1. MnV5Nb2SiB4 (I4cm): r2SCAN meta-GGA maximum on-site magnetic moment 1.36 μB, magnetization 0.00 T, abs((N_↑ − N_↓)/(N_↑ + N_↓)) at EF 0.00 %, min(E_non-FM) − EFM -20.7 meV per magnetic atom
2. BaKSbO4 (P4/nmm): HSE06 hybrid DFT computed band gap 3.65 eV
3. Mn-Co-Pt compound Mn3Co4Pt (Amm2): r2SCAN meta-GGA average volume per atom 12.6 Å³/atom
4. Nb-Mn-Ni-Be compound Nb4Mn6NiBe (P-3m1): DFT (PBEsol) bulk modulus B 250 GPa
5. Al2MoSe4 (aluminum molybdenum selenide) (P-1): r2SCAN+rVV10 computed band gap 1.10 eV
6. Mo3CrC3 (P63/mmc): r2SCAN meta-GGA average volume per atom 10.7 Å³/atom
7. Nb2Pd3Ni3Li4O16 (P1): r2SCAN+U formation energy per atom -1.74 eV atom⁻¹
8. Mn5Si3N8 (P-4): r2SCAN meta-GGA crystallographic density Dx 4.57 g/cm³, atomization energy per atom 5.15 eV atom⁻¹, density of states at the Fermi level 0.063 per eV per atom
9. Fe-Os-Al compound Fe2OsAl (Imma), double counting: fixed, kelvin: 600: r2SCAN+DMFT at 600 K with a fixed double counting spectral weight on magnetic ions normalised to the total at the poorer edge of the DMFT energy gap, assigned 0 if there is no gap or a broad band sets it 0.00 %
10. Cu2SnO5 (copper tin oxide) (C2/c): r2SCAN+rVV10 maximum on-site magnetic moment 0.91 μB, magnetization 0.00 T, min(E_non-FM) − EFM -91 meV per magnetic atom
11. CaIr2O5 (calcium iridium oxide) (P4/mmm): r2SCAN meta-GGA maximum on-site magnetic moment 0.47 μB, magnetization 0.00 T, abs((N_↑ − N_↓)/(N_↑ + N_↓)) at EF 0.00 %, min(E_non-FM) − EFM -8 meV per magnetic atom
12. V-Cr-Co-Ni compound V8Cr4CoNi3 (Cmmm): r2SCAN meta-GGA total magnetic moment per atom 0.00 μ_B/atom
13. Zr3FeB4 (zirconium iron boride) (Pmmm): r2SCAN meta-GGA average volume per atom 11.9 Å³/atom
14. BiCu(CO3)2 (P212121): r2SCAN+rVV10 average volume per atom 13.4 Å³/atom
15. Ni-Cu compound Ni2Cu (P-3m1), (0001)-oriented surface: r2SCAN meta-GGA surface energy 1.81 J/m^2
16. Ru2VO7 (ruthenium vanadium oxide) (P42/mmc): r2SCAN+rVV10 formation energy per atom -1.48 eV atom⁻¹
17. Zn4As2Se (P42/nmc): r2SCAN+rVV10 total magnetic moment per atom 0.00 μ_B/atom
18. Ba3FeWN5 (C2/m): r2SCAN meta-GGA maximum on-site magnetic moment 3.31 μB, magnetization 0.00 T, min(E_non-FM) − EFM -53.2 meV per magnetic atom
19. ZrAu2OSe4 (P1): r2SCAN+rVV10 crystallographic density Dx 7.07 g/cm³, formation energy with respect to competing phases 66 meV atom⁻¹, atomization energy per atom 4.41 eV atom⁻¹
20. CaMgIn2O5 (Pbam): r2SCAN meta-GGA crystallographic density Dx 5.72 g/cm³, atomization energy per atom 4.92 eV atom⁻¹
21. Ta3CN (P3m1), (10-13)-oriented surface: r2SCAN meta-GGA surface energy 2.60 J/m^2
22. MnB2 (manganese diboride) (R-3m), double counting: fixed, bands: r2scan, kelvin: 600: r2SCAN+DMFT at 600 K with a fixed double counting spectral weight on magnetic ions normalised to the total at the poorer edge of the DMFT energy gap, assigned 0 if there is no gap or a broad band sets it 0.00 %
23. K-Ni-Cu compound KNi5Cu3 (P63/mmc): r2SCAN meta-GGA formation energy per atom 0.36 eV atom⁻¹
24. Cr16CoBeCd6S32 (Pmm2): HSE06 hybrid DFT computed band gap 1.90 eV
25. InGe3N3 (P63/m): r2SCAN meta-GGA formation energy per atom 0.09 eV atom⁻¹
26. Hf3O (hafnium oxide) (R-3c), (21-31)-oriented surface: DFT (PBEsol) surface energy 2.21 J/m^2
27. Mn2Si3O8 (P-4): r2SCAN meta-GGA bulk modulus B 54 GPa
28. ZrAgIn (F-43m): r2SCAN meta-GGA formation energy per atom -0.15 eV atom⁻¹
29. FeIn4Si5 (iron indium silicide) (P3m1): r2SCAN meta-GGA crystallographic density Dx 5.20 g/cm³, atomization energy per atom 3.79 eV atom⁻¹, density of states at the Fermi level 0.22 per eV per atom
30. NbS3 (niobium trisulfide) (P21/m): r2SCAN+rVV10 crystallographic density Dx 4.15 g/cm³, atomization energy per atom 4.94 eV atom⁻¹, density of states at the Fermi level 0.261 per eV per atom [observed: NbS3 (distorted ZrSe3 type, P-1): density 4.143 g/cm³]
31. LuNiO2 (lutetium nickel oxide) (I41/amd): r2SCAN+U modulus of rigidity 51 GPa, E-modulus 137 GPa
32. Cs4SiTe4 (P-43n), (210)-oriented surface: r2SCAN meta-GGA surface energy 0.18 J/m^2